* InAgSTe (I2_12_12_1): GW (G₀W₀@HSE06) theoretical smallest direct gap 1.330 eV
* ScCu5 (F-43m): r2SCAN electron-phonon coupling constant λ 0.407, electrons' mean free path at 300 K 5.907 nm